Simulation summary

With rev-vdW-DF2//r2SCAN+rVV10, we obtain for the reaction N-H* + RuCp2 → N-Ru(C5H5)* + CpH (first ligand exchange) on β-Si3N4(0001) with 6.0 surface NH2 and 6.0 surface NH species per square nanometre (in-plane supercell area 1.50 nm²) (remark: not checked against measurements) an adsorption energy before reaction (negative if bound) of -0.49 eV, a reaction energy (from the separated reactants to the separated products) of 2.58 eV, a reaction energy (from the separated reactants to the separated products, at the best site found) of 1.96 eV, a reaction energy (from the separated reactants to the adsorbed products, before desorption) of 1.48 eV and a desorption energy of the gaseous product of 1.10 eV.
Calculations on the etch step (*O)2SiF2 + H2O(g) → (*O)SiF2(OH) + *OH (H2O breaking the Si-O back bond; once the site has reacted with 1 HF) on amorphous SiO2 with an OH coverage of 4.1 nm⁻² (initial first coordination shell of one Si: F at 1.57, 1.57 Å and O at 1.61, 1.61 Å, in-plane cell area 1.45 nm²) with HSE06-D3(BJ)//r2SCAN+rVV10 (remark: not checked against measurements; one patch of a glass that a learned potential made; one site of one small amorphous model; the surface is metastable, as it has a lower form) yield an adsorption energy before reaction (negative if bound) of -0.76 eV, a reaction energy (from the separated reactants to the product) of -0.37 eV and a reaction energy (from the separated reactants to the product, at the best site found) of -0.58 eV.
Calculations on the reaction SiH2Cl2(g) → SiHCl2* + H* (dissociative adsorption) at two bonded surface atoms (bare Si and bare Si) on Si(110) surface with all other surface sites capped by H (in-plane supercell area 1.25 nm²) with HSE06-D3(BJ)//r2SCAN+rVV10 (remark: not checked against measurements) yield an adsorption energy before reaction (negative if bound) of -0.57 eV and a reaction energy (from the separated reactants to the product) of -2.58 eV.
Calculations on the etch step Cl2(g) → Cl (held as an anion, near the surface but with no covalent bond to it) + Cl (on the site's own Si and its neighbour Ge), with the surface's Si-Ge parted (the first reaction of Cl2 near the Si-Ge back bond of (*Ge)(*GeCl)(*Si)SiCl) on Si0.5Ge0.5(100)-(2×1), with one Cl on each dimer atom (1.22 nm² slab cell) with r2SCAN+rVV10 (remark: not checked against measurements; one random arrangement of the alloy) yield an adsorption energy before reaction (negative if bound) of -0.21 eV and a reaction energy (from the separated reactants to the product) of -0.30 eV.